Formula, Symmetry, Case, measured, Theory, Remark, Result
α-quartz SiO2, P3221, "(0001) surface, 9.1 Å film", "SiO2 (quartz, P3121): mean surface energy 0.78 J/m² (powder)", r2SCAN+D3(BJ), doubtful: it includes the strain energy of another functional's geometry, surface energy 2.68 J/m²
orthorhombic C1 Ge1 Si4, C222_1, -, -, LDA, doubtful: the gap is so narrow that the bands may be inverted, electron effective mass 0.27 electron masses
orthorhombic O2 Sr1 Zn1(0 0 1) surface, Pnma, 5.6 Å thick film, -, PBEsol, -, electron affinity 3.20 eV
rock-salt TiC, Fm-3m, "(110) surface, 6.1 Å film", TiC (Fm-3m): mean surface energy 1.19 J/m² (polycrystal), PBE, -, surface energy 3.50 J/m²
monoclinic Cr3Se4, C2/m, "(001) surface, 11.4 Å film", -, PBE, -, computed band gap 0.00 eV
SrGaAl2Si, P-3m1, -, -, r2SCAN, -, lattice constant a 4.167 Å; lattice constant c 15.45 Å
zinc-blende InP, F-43m, -, "bulk modulus 71.1 GPa (zincblende, 300 K, derived from measured elastic constants, ultrasonic wave velocity)", PET-MAD-S 1.6+D3(BJ) (machine-learned potential), -, bulk modulus 67 GPa
HfZr2SnSe8, C2/m, "sheet, 2 layers", -, PBE+D3(BJ), -, cleavage energy 0.43 J/m²